crystal; symmetry; theory; remark; result
Hg2CdO2(SO4); P-1, No. 2; HSE; -; "theoretical minimum direct band gap 3.25 eV; theoretical fundamental gap including spin–orbit effects 3.11 eV; theoretical smallest direct gap including spin–orbit coupling (SOC) 3.25 eV"
6H hexagonal perovskite Ba3Cr2MoO9; -; HSE; -; theoretical minimum direct band gap 2.58 eV
NaPdInF6; P-31c, No. 163; HSE; -; theoretical minimum direct band gap 4.65 eV
Cs3Y2USe6; C2/m; HSE; -; theoretical minimum direct band gap 1.22 eV
YAgTe2; P3m1; HSE; -; "theoretical minimum direct band gap 2.41 eV; theoretical fundamental gap including spin–orbit effects 1.43 eV; theoretical smallest direct gap including spin–orbit coupling (SOC) 2.22 eV"
Gd5O4(TeO3)2Br3; C2/m, No. 12; HSE; -; "theoretical minimum direct band gap 4.61 eV; theoretical fundamental gap including spin–orbit effects 4.53 eV"
Ba2Au2HgH6; C2/m, No. 12; r²SCAN; -; "theoretical minimum direct band gap 1.17 eV; theoretical fundamental gap including spin–orbit effects 0.80 eV"
HfSnF6; Fm-3m, No. 225; HSE; -; "theoretical minimum direct band gap 5.76 eV; theoretical fundamental gap including spin–orbit effects 5.67 eV; theoretical smallest direct gap including spin–orbit coupling (SOC) 5.67 eV"
LiDy2CuO2Se2; P-4m2, No. 115; HSE; 4f levels left out; theoretical minimum direct band gap 2.94 eV
LiHAt; C2/m, No. 12; HSE; -; "theoretical minimum direct band gap 4.97 eV; theoretical fundamental gap including spin–orbit effects 3.99 eV; theoretical smallest direct gap including spin–orbit coupling (SOC) 4.02 eV"
Rb2RuOs3O12; R-3m; HSE; -; theoretical minimum direct band gap 0.39 eV
NpSCl; Pmmn; HSE; -; theoretical minimum direct band gap 3.05 eV
Na3PrHo2Se6; C2/m, No. 12; HSE; 4f levels left out; theoretical minimum direct band gap 3.05 eV
RbBeScSe3; P21/m, No. 11; HSE; -; "theoretical minimum direct band gap 2.52 eV; theoretical fundamental gap including spin–orbit effects 2.43 eV"
KCe(NH2)4; C2/c, No. 15; HSE; -; theoretical minimum direct band gap 2.70 eV
Ba5Ge2Te2; Cmce, No. 64; HSE; -; "theoretical minimum direct band gap 0.81 eV; theoretical fundamental gap including spin–orbit effects 0.79 eV; theoretical smallest direct gap including spin–orbit coupling (SOC) 0.82 eV"
Sr2PtO3; Immm; HSE; -; "theoretical minimum direct band gap 2.55 eV; theoretical fundamental gap including spin–orbit effects 1.99 eV; theoretical smallest direct gap including spin–orbit coupling (SOC) 2.26 eV"
BaLaAgSe2S; Cmcm, No. 63; GW (G0W0@r2SCAN); -; "theoretical minimum direct band gap 2.98 eV; Z(VBM) 0.77; QP renormalization factor Z_CBM 0.80; theoretical fundamental gap including spin–orbit effects 2.56 eV; theoretical smallest direct gap including spin–orbit coupling (SOC) 2.95 eV"
RuSbP; Pmn21, No. 31; r²SCAN; -; "theoretical minimum direct band gap 0.93 eV; theoretical fundamental gap including spin–orbit effects 0.22 eV"
Na3Mg2NpSe6; C2/m; HSE; -; theoretical minimum direct band gap 1.38 eV
Cd2SnGeP4; I-4, No. 82; HSE; -; "theoretical minimum direct band gap 1.40 eV; theoretical fundamental gap including spin–orbit effects 1.39 eV; theoretical smallest direct gap including spin–orbit coupling (SOC) 1.39 eV"
MoSbOF9; P21/c, No. 14; HSE; -; "theoretical minimum direct band gap 5.68 eV; theoretical fundamental gap including spin–orbit effects 5.68 eV; theoretical smallest direct gap including spin–orbit coupling (SOC) 5.68 eV"
Ba2UNbO6; C2/m, No. 12; HSE; -; theoretical minimum direct band gap 1.04 eV
K2GaI5; I4mm, No. 107; HSE; -; "theoretical minimum direct band gap 2.31 eV; theoretical fundamental gap including spin–orbit effects 1.93 eV; theoretical smallest direct gap including spin–orbit coupling (SOC) 2.03 eV"
Sm2EuBeO5; P21/c, No. 14; HSE; 4f levels left out; theoretical minimum direct band gap 2.51 eV
Gd2GeBr2; P-3m1, No. 164; HSE; -; theoretical minimum direct band gap 0.48 eV
Ac(HF)(BF4)2F; P21/m, No. 11; HSE; -; "theoretical minimum direct band gap 10.06 eV; theoretical fundamental gap including spin–orbit effects 10.02 eV; theoretical smallest direct gap including spin–orbit coupling (SOC) 10.02 eV"
Sr2CeHfO6; P21/c, No. 14; HSE; -; "theoretical minimum direct band gap 4.32 eV; theoretical fundamental gap including spin–orbit effects 4.23 eV; theoretical smallest direct gap including spin–orbit coupling (SOC) 4.24 eV"
CsRhMo2O8; P-3m1; HSE; -; "theoretical minimum direct band gap 3.62 eV; theoretical fundamental gap including spin–orbit effects 3.43 eV"
RbErP2Se7; C2; HSE; 4f levels left out; theoretical minimum direct band gap 2.28 eV
Rb2Ca2Si3O9; Pc, No. 7; HSE; -; "theoretical minimum direct band gap 5.81 eV; theoretical fundamental gap including spin–orbit effects 5.79 eV"
NaY2AgS4; Imma, No. 74; HSE; -; "theoretical minimum direct band gap 3.22 eV; theoretical fundamental gap including spin–orbit effects 2.73 eV"